Computed values

Q: What does r2SCAN+rVV10 give for AgBr6EuFr2 [Fm-3m]?
A: The states at the Fermi level is 0.41 per eV per atom.

Task: estimate the r²SCAN result for IrRu3Ti4 [Pmmm].
Answer: states at the Fermi level 0.36 per eV per atom

Task: estimate the r²SCAN result for AuGa4Sr [Cmcm].
Answer: states at the Fermi level 0.24 per eV per atom

Q: What does r²SCAN give for Ag2AsBaGe [I4mm]?
A: The states at the Fermi level is 0.24 per eV per atom.

Q: What does r²SCAN give for Sr3Au9In2 [Immm]?
A: The states at the Fermi level is 0.34 per eV per atom.

Task: estimate the r²SCAN result for Ir2RuTi3 [P4/mmm].
Answer: states at the Fermi level 0.66 per eV per atom

Q: What does r²SCAN give for Co5Mn [Cmmm]?
A: The states at the Fermi level is 0.77 per eV per atom.

Q: What does r²SCAN give for Pt6RhRu2 [C2/m]?
A: The states at the Fermi level is 1.33 per eV per atom.

Q: What does r²SCAN give for Ni16Si7Ta6 [Fm-3m]?
A: The states at the Fermi level is 0.59 per eV per atom.

Q: What does r²SCAN give for Ag7GaIn4 [C2/m]?
A: The states at the Fermi level is 0.24 per eV per atom.

Task: estimate the r²SCAN result for AsP2Y4 [Cmcm].
Answer: states at the Fermi level 0.47 per eV per atom

Task: estimate the r²SCAN result for ordered BaGe0.5Si0.5 [Amm2].
Answer: states at the Fermi level 0.35 per eV per atom

Task: estimate the r²SCAN result for Y8BSe3S4 [R-3m].
Answer: states at the Fermi level 0.27 per eV per atom

Q: What does r²SCAN give for HfZrTiNi3PdAs4 [Pm]?
A: The states at the Fermi level is 0.15 per eV per atom.

Task: estimate the r²SCAN result for MgNi3Si6 [R-3m].
Answer: states at the Fermi level 0.21 per eV per atom

Task: estimate the r²SCAN result for NiPtRuTi [Pmmm].
Answer: states at the Fermi level 0.86 per eV per atom

Task: estimate the r²SCAN result for CrIn2Rh4Sc [P4/mmm].
Answer: states at the Fermi level 0.49 per eV per atom

Q: What does r²SCAN give for Y3IrPd2Sn3 [P-62m]?
A: The states at the Fermi level is 0.43 per eV per atom.

Task: estimate the r²SCAN result for Ge2Sn2Sr [P-3m1].
Answer: states at the Fermi level 0.22 per eV per atom

Task: estimate the r²SCAN result for AlPdSc [Pnma].
Answer: states at the Fermi level 0.45 per eV per atom

Task: estimate the r²SCAN result for As3Co4S5 [R3].
Answer: states at the Fermi level 0.28 per eV per atom

Q: What does r²SCAN give for Ba5Sn3 [I4/mcm]?
A: The states at the Fermi level is 0.21 per eV per atom.

Task: estimate the r²SCAN result for CCuTi3 [Cmcm].
Answer: states at the Fermi level 0.57 per eV per atom

Q: What does r²SCAN give for La2Mg4PtRh [Amm2]?
A: The states at the Fermi level is 0.58 per eV per atom.